According to r2SCAN, the Zn(Nb) defect in lanthanum orthoniobate (space group I4₁/a) (substituted fraction x = 1/10) has a substitution energy of 11.6 eV.